| crystal | space group | system | method | result |
|---|---|---|---|---|
| AlF3 | P4/mbm | (310) surface, ending in AlF3 over 2 F | DFT-r2SCAN | occupied surface-state energy referenced to the valence band top 3.53 eV; depth of empty surface states below the conduction band minimum 4.97 eV; isotropic part of the surface stress tensor (positive for tension) 1.2 N/m |
| monoclinic double perovskite NiSr2TeO6 | - | (110) surface, top layer a half-occupied layer of Ni, then O | r2SCAN+U | occupied surface-state energy referenced to the valence band top 0.15 eV; depth of empty surface states below the conduction band minimum 0.19 eV; isotropic part of the surface stress tensor (positive for tension) -0.8 N/m |
| Cu2ZrF8 | I222 | (013) surface, ending in F over F and F | DFT-r2SCAN | occupied surface-state energy referenced to the valence band top 0.19 eV; depth of empty surface states below the conduction band minimum 0.12 eV; isotropic part of the surface stress tensor (positive for tension) 0.3 N/m |
| In2BP3O12 | P63/m | (10-11) surface, ending in half a plane of O over P | DFT-r2SCAN | occupied surface-state energy referenced to the valence band top 2.34 eV; depth of empty surface states below the conduction band minimum 0.64 eV; isotropic part of the surface stress tensor (positive for tension) 1.7 N/m |
| tantalum vanadium oxide TaVO5 | P21/c | (11-2) surface, top layer 2 O, then a half-occupied layer of O and 2 V | DFT-r2SCAN | occupied surface-state energy referenced to the valence band top 1.14 eV; isotropic part of the surface stress tensor (positive for tension) 0.8 N/m |
| scandium chromite | Pnma | (001) surface, top layer 2 O, then O | r2SCAN+U | occupied surface-state energy referenced to the valence band top 0.24 eV; depth of empty surface states below the conduction band minimum 0.48 eV; isotropic part of the surface stress tensor (positive for tension) 2.1 N/m |
| CaS3O10 | P21/c | (010) surface, top layer O (out of SO), then O, O, S (out of SO) and SO | DFT-r2SCAN | occupied surface-state energy referenced to the valence band top 0.39 eV; isotropic part of the surface stress tensor (positive for tension) 0.4 N/m |
| α-PbO2-type germanium dioxide | Pbcn | (010) surface, top layer 2 O, then Ge | DFT-r2SCAN | occupied surface-state energy referenced to the valence band top 0.21 eV; depth of empty surface states below the conduction band minimum 0.28 eV; isotropic part of the surface stress tensor (positive for tension) 3.9 N/m |